{"formula": "La5CoSn", "sg": "#123", "case": "Sn_Co^× defect, 28-atom cell, from the pure elements", "xc": "PBEsol", "energy of formation [eV]": -1.24}
{"formula": "Pb2Cd6Se5Te3", "sg": "#1", "case": "Se_Pb^× defect (next to 4 Se and 1 Te), 32-atom cell, from the pure elements", "xc": "LDA", "remark": "doubtful: it includes the strain energy of another functional's geometry", "energy of formation [eV]": 1.54}
{"formula": "SrZnB2O5", "sg": "#5", "case": "B_i^× defect, 27-atom cell, from the pure elements", "xc": "r2SCAN", "energy of formation [eV]": 3.21}
{"formula": "Sn3GeS3Se5", "sg": "#156", "case": "V_Se^× defect (site 3 of 5), 48-atom cell, from the pure elements", "xc": "TM", "remark": "doubtful: it includes the strain energy of another functional's geometry", "energy of formation [eV]": 1.57}
{"formula": "Ba3Cr2S6", "sg": "#167", "case": "Ba_i^× defect, 44-atom cell, from the pure elements", "xc": "r2SCAN", "remark": "not the ground state", "energy of formation [eV]": 0.04}
{"formula": "Pd14AuBi", "sg": "P4/mmm", "case": "neutral Pd vacancy (site 5 of 5), 32-atom cell, from the pure elements", "xc": "PET-OMat-S (machine-learned potential)", "energy of formation [eV]": 0.98}
{"formula": "Mg14ZnGa", "sg": "#187", "case": "H_i^× defect, 48-atom cell, from the pure elements", "xc": "PBEsol", "energy of formation [eV]": 0.11}
{"formula": "V12Al3Sn", "sg": "Pmmm", "case": "neutral V vacancy (site 1 of 5), 32-atom cell, from the pure elements", "xc": "r2SCAN+SOC", "remark": "doubtful: it includes the strain energy of another functional's geometry", "energy of formation [eV]": 2.56}
{"formula": "Sc5Co2Au", "sg": "#69", "case": "V_Co^× defect (site 2 of 2), 32-atom cell, from the pure elements", "xc": "GAM", "remark": "doubtful: it includes the strain energy of another functional's geometry", "energy of formation [eV]": 0.72}
{"formula": "In2Sn3S7", "sg": "#11", "case": "V_S^× defect (site 6 of 7), 48-atom cell, from the pure elements", "xc": "optB88-vdW", "remark": "doubtful: it includes the strain energy of another functional's geometry", "energy of formation [eV]": 1.77}
{"formula": "Mg3Y3PtCuZn", "sg": "#143", "case": "Pt_Mg^× defect, 27-atom cell, from the pure elements", "xc": "r2SCAN", "energy of formation [eV]": -1.40}
{"formula": "In7PAs4Sb2", "sg": "#1", "case": "P_As^× defect (site 4 of 4), 28-atom cell, from the pure elements", "xc": "MACE-MPA-0 (machine-learned potential)", "energy of formation [eV]": 0.07}
{"formula": "Mg3Al2Se6", "sg": "#146", "case": "Al_Mg^× defect, 33-atom cell, from the pure elements", "xc": "PET-OMat-S (machine-learned potential)", "energy of formation [eV]": 1.52}
{"formula": "FrY2F7", "sg": "#65", "case": "V_F^× defect (site 2 of 3), 30-atom cell, from the pure elements", "xc": "PBEsol", "energy of formation [eV]": 6.60}
{"formula": "CaMg2LaAg4", "sg": "R-3m", "case": "neutral La vacancy, 32-atom cell, from the pure elements", "xc": "LDA", "remark": "doubtful: it includes the strain energy of another functional's geometry", "energy of formation [eV]": 2.15}
{"formula": "Ti3ZnN2", "sg": "#194", "case": "V_N^× defect, 48-atom cell, from the pure elements", "xc": "PBEsol", "energy of formation [eV]": 4.12}
{"formula": "V2Pt2SSe7", "sg": "#6", "case": "Vac_Se^× defect (site 6 of 7), 24-atom cell, from the pure elements", "xc": "rVV10", "energy of formation [eV]": 0.78}
{"formula": "BaFeRhP2", "sg": "#119", "case": "Rh_Fe^× defect, 25-atom cell, from the pure elements", "xc": "HSE06", "remark": "doubtful: it includes the strain energy of another functional's geometry", "energy of formation [eV]": -2.32}
{"formula": "Si11C", "sg": "#115", "case": "V_C^× defect, 48-atom cell, Si-rich", "xc": "MACE-MPA-0 (machine-learned potential)", "remark": "doubtful", "energy of formation [eV]": 1.93}
{"formula": "K2NbSnO6", "sg": "Fm-3m", "case": "neutral Sn vacancy, 40-atom cell, from the pure elements", "xc": "PET-MAD-S 1.6 (machine-learned potential)", "energy of formation [eV]": 9.01}
{"formula": "HfNi2Si3", "sg": "C2/m", "case": "neutral Hf interstitial, 48-atom cell, from the pure elements", "xc": "PBEsol", "energy of formation [eV]": 3.46}
{"formula": "Sr2MgIn7", "sg": "#115", "case": "Sr_Mg^× defect, 40-atom cell, from the pure elements", "xc": "vdW-DF-cx", "remark": "doubtful: it includes the strain energy of another functional's geometry", "energy of formation [eV]": 0.17}
{"formula": "Mn2CoIn", "sg": "F-43m", "case": "neutral In-on-Mn antisite (next to 4 Co and 4 Mn), 32-atom cell, from the pure elements", "xc": "AM05", "remark": "doubtful: it includes the strain energy of another functional's geometry", "energy of formation [eV]": 0.78}
{"formula": "MgAg8Sn2", "sg": "#2", "case": "C_i^× defect, 33-atom cell, from the pure elements", "xc": "PET-OMat-S (machine-learned potential)", "energy of formation [eV]": 3.44}
{"formula": "K2CdAsH", "sg": "#11", "case": "V_H^× defect, 30-atom cell, from the pure elements", "xc": "BLYP+D3", "remark": "doubtful: it includes the strain energy of another functional's geometry", "energy of formation [eV]": 1.07}
{"formula": "HfV3Al2C2", "sg": "#156", "case": "Vac_C^× defect (next to 3 Hf and 3 V), 32-atom cell, from the pure elements", "xc": "PBEsol", "energy of formation [eV]": 2.70}
{"formula": "americium trichloride", "sg": "#176", "case": "O_i^× defect, 24-atom cell, from the pure elements", "xc": "HSE06", "remark": "doubtful: it includes the strain energy of another functional's geometry", "energy of formation [eV]": 2.67}
{"formula": "Ta7NbC8", "sg": "#10", "case": "V_C^× defect (site 3 of 4), 32-atom cell, from the pure elements", "xc": "r2SCAN+SOC", "energy of formation [eV]": 0.70}
{"formula": "Pd2Ni2AgIn5", "sg": "#156", "case": "V_Ni^× defect (site 2 of 2), 30-atom cell, from the pure elements", "xc": "PBEsol", "energy of formation [eV]": 0.45}
{"formula": "LuCoH3", "sg": "#63", "case": "V_H^× defect (4-fold site), 30-atom cell, from the pure elements", "xc": "r2SCAN", "energy of formation [eV]": 0.97}
{"formula": "TiNb14Al", "sg": "P4/mmm", "case": "neutral Nb vacancy (site 3 of 5), 32-atom cell, from the pure elements", "xc": "r2SCAN+SOC", "energy of formation [eV]": 3.04}
{"formula": "ZrNi2Cu", "sg": "#139", "case": "V_Zr^× defect, 32-atom cell, from the pure elements", "xc": "MACE-MPA-0 (machine-learned potential)", "energy of formation [eV]": 3.19}